First-principles data

When the reaction Si2H6(g) → SiH3* + SiH3* (dissociative adsorption) at the two atoms of one dimer (bare Si and bare Si) on H-precovered Si(001)-(2×1), reaction site excepted, with one Ge atom in the subsurface directly under the site (2.36 nm² cell) is calculated with r²SCAN+rVV10, the d(Si–Si) in the product, shorter of two new bonds is 2.34 angstrom and the newly formed Si–Si bond length in the product (longer of two) is 2.34 angstrom.
We ran r²SCAN-D4//ωB97X-D3(BJ) on bond scission in a free TiF4(PH3) molecule to form TiF4 and PH3 (remark: not checked against measurements) and found that its ΔE_diss(0 K) is 0.21 eV.
We ran rev-vdW-DF2//r²SCAN+rVV10 on dicarbonyl(methylcyclopentadienyl)(nitrosyl)molybdenum adsorbed on a full inhibitor layer of acetic acid (bound by AcOH + OH* → C2H3O2* + H2O; 5.4 per nm²) on amorphous Al2O3 with 7.2 OH per 100 Å² of surface (1.11 nm² cell) (remark: not checked against measurements; one patch of a glass that a learned potential made; the reference layer relaxed to a lower form; the slab has a lower form) and found that its molecular adsorption energy (negative if bound) is -0.53 eV.
We ran PBEsol (partly with r²SCAN force constants) + T-matrix and Boltzmann transport on the Co_B defect in c-BAs (charge -1, 3 unpaired electrons, no free-carrier scattering, 1e20 defects/cm³) (remark: the same calculation in r2SCAN missed its lab check on dopants that give free carriers; leaves out scattering by the defect's spin or reorientation; from a small supercell, whose images affect the defect strongly) and found that its phonon thermal conductivity at 300 K with the defect's mass mismatch but unchanged force constants is 302 W/mK and its κ_lat at 300 K with the defect modeled as a pure force-constant perturbation is 203 W/mK.